* Ba₂Ta₂O₇ in Cmcm, (010) surface: r2SCAN specific surface energy 0.38 J/m²
* Cd₃ZnSn₄As₈ in P4̄, (101) surface: r2SCAN+rVV10 specific surface energy 0.80 J/m²
* PtTe₅ in P2₁/m, (001) surface: r2SCAN+rVV10 specific surface energy 0.18 J/m²
* Ga₈Ge₂O₁₅ in C2/m, (100) surface: r2SCAN specific surface energy 0.50 J/m²
* CaY2S4 in Fd-3m, (100) surface: r2SCAN specific surface energy 0.55 J/m²
* AlSbTe in Pnma, (001) surface: r2SCAN+rVV10 specific surface energy 0.14 J/m²
* Ag₂FeSnS₄ in I4̄, (213) surface: r2SCAN (remark: may be polar) specific surface energy 0.42 J/m²
* LiBeSb in R3m, (11-26) surface: r2SCAN+rVV10 (remark: may be polar) specific surface energy 1.00 J/m²
* O3-NaScO2 in R-3m, (10-14) surface: r2SCAN specific surface energy 0.88 J/m²
* ZnInGaGeAs₄ in I4̄, (100) surface: r2SCAN specific surface energy 0.81 J/m²
* BaCaN₄ in C2/m, (010) surface: LDA specific surface energy 0.68 J/m²
* OsPt7BeSi3 in R3m, (21-31) surface: r2SCAN specific surface energy 2.01 J/m²
* SnPo in Fm3̄m, (111) surface: r2SCAN+rVV10 (remark: may be polar) specific surface energy 0.56 J/m²
* FeCoGe₂ in P2₁, (210) surface: r2SCAN specific surface energy 1.29 J/m²
* CsKIn₂Sb₈ in Pmn2₁, (013) surface: r2SCAN+rVV10 (remark: may be polar) specific surface energy 0.52 J/m²
* HfGe₂N₄ in P4₁22, (100) surface: r2SCAN specific surface energy 1.44 J/m²
* CdHfS₃ in R3̄, (0001) surface: r2SCAN specific surface energy 0.17 J/m²
* Na₂InAlGe₄ in Cc, (021) surface: r2SCAN+rVV10 specific surface energy 0.77 J/m²
* Lu₂SnS₅ in Imm2, (010) surface: r2SCAN specific surface energy 0.12 J/m²
* Na₂InAlSn₄ in C2, (130) surface: r2SCAN (remark: may be polar) specific surface energy 0.55 J/m²
* Zr₇NbW in R3, (21̄1̄3) surface: r2SCAN specific surface energy 1.75 J/m²
* NaIn₂N₂ in R3̄m, (0001) surface: r2SCAN+rVV10 specific surface energy 0.77 J/m²
* LiGa₂ in P6₃/mmc, (101̄2) surface: r2SCAN specific surface energy 0.66 J/m²
* CsGaHf₂O₆ in Immm, (010) surface: r2SCAN (remark: may be polar) specific surface energy 1.26 J/m²